First-principles data

- the aqueous cleavage of the B-O bond of B(OH)2-OSi(OH)3 (a cluster model of borosilicate glass) by acetic acid, 3 further explicit waters, etchant at 1 mol/L, associative path: r2SCAN-D4/SMD//B3LYP-D4 (remark: this method missed its lab check) Gibbs energy of the reactant complex relative to the separated reactants (25 °C) 10.1 kJ/mol, Gibbs energy of the first transition state relative to the separated reactants (B-O forms and H transfer, 25 °C) 38.7 kJ/mol, Gibbs energy of the first intermediate relative to the separated reactants (adduct, 25 °C) 37.5 kJ/mol, Gibbs energy of the second intermediate relative to the separated reactants (adduct, 25 °C) 46.9 kJ/mol, Gibbs energy of the third transition state relative to the separated reactants (B-O breaks, 25 °C) 57.7 kJ/mol, Gibbs energy of the product complex relative to the separated reactants (25 °C) 40.2 kJ/mol
- Si-O acid hydrolysis step in wet etching of Hf silicate with aqueous H3O⁺ (cluster model Si(OH)3-OHf(OH)3), 3 further explicit waters, etchant at 1 mol/L, associative path: LC-ωPBE-D3(BJ)/SMD//B3LYP-D4 (remark: this method missed its lab check; includes the metal's uptake of water; the metal may hold too few waters; forms with a further bridge, which can be much lower, were left out) Gibbs energy of the reactant complex relative to the separated reactants (25 °C) -52.6 kJ/mol, Gibbs energy of the first transition state relative to the separated reactants (Si-O forms, 25 °C) 20.1 kJ/mol, Gibbs energy of the first intermediate relative to the separated reactants (adduct, 25 °C) 9.9 kJ/mol, Gibbs energy of the second transition state relative to the separated reactants (H transfer, 25 °C) 7.9 kJ/mol, Gibbs energy of the second intermediate relative to the separated reactants (adduct, 25 °C) -4.0 kJ/mol, Gibbs energy of the third transition state relative to the separated reactants (Si-O breaks, 25 °C) 11.6 kJ/mol